* the second transition state in the aqueous cleavage of the Si-Si bond of Si(OH)3-Si(SiH3)3 (a cluster model of silicon) by water, 3 further explicit waters, in pure water, associative path; at this point: Si-Si breaks and H transfer: ωB97M-V/SMD//B3LYP-D4 Wiberg bond index (WBI) for the Si-Si bond to the departing group 0.20, IAO net charge q(Si) of the central atom 1.88 e, IAO partial charge of the leaving silicon atom -0.55 e
* anatase titanium dioxide (#141), substitutional iron impurity at the titanium site (Fe_Ti), total magnetic moment 3 μB for q = +1 and 4 μB for q = 0: hybrid DFT (HSE06) (remark: the same atoms are lower as another defect; such values missed their lab check) Franck–Condon relaxation energy in charge state +1 after a vertical transition from charge state 0 0.91 eV, mean number of phonons emitted (Huang–Rhys factor) on relaxing in charge state +1 from the charge 0 geometry 15, ħΩ (charge +1, +1/0 configuration coordinate) 53 meV, Franck–Condon relaxation energy in charge state 0 after a vertical transition from charge state +1 1.11 eV, mean number of phonons emitted (Huang–Rhys factor) on relaxing in charge state 0 from the charge +1 geometry 17, ħΩ (charge 0, +1/0 configuration coordinate) 59 meV
* wz-ZnO(10-10) surface, modified from bare by replacing O with 2 F (6.0 nm⁻²), recoil ejection of ZnF from the surface, one trajectory at a recoil energy of 12.09 eV, collective outward-normal kick to ZnF including bridging ligands, 1 Zn-O, 2 Zn-F and 1 F-Zn surface bonds, Zn 0.75 Å below the highest atom, 1.34 nm² cell, 0 K, departing species defined as the kicked atoms and any ligands hanging on them, excluding any that split off: r2SCAN molecular dynamics (remark: may be off, as the trajectory didn't conserve energy well) total on-site magnetic moment of the departing fragment's atoms at 95.9 fs 0.00 μB, total on-site magnetic moment of the departing fragment's atoms at 121.77 fs 0.00 μB, total on-site magnetic moment of the departing fragment's atoms at 156.18 fs 0.00 μB
* gaseous Cr(CO)4(PMe3), name: tetracarbonyl(trimethylphosphine)chromium: binary-encounter-Bethe (BEB) theory on G0W0 levels//ωB97X-D3(BJ) (remark: not checked against measurements) total cross section for ionization by electron impact at 8 eV 0.297 Å², total cross section for ionization by electron impact at 10 eV 1.07 Å², total cross section for ionization by electron impact at 12 eV 2.01 Å², total cross section for ionization by electron impact at 15 eV 3.98 Å², total cross section for ionization by electron impact at 20 eV 10.1 Å², total cross section for ionization by electron impact at 30 eV 19.5 Å²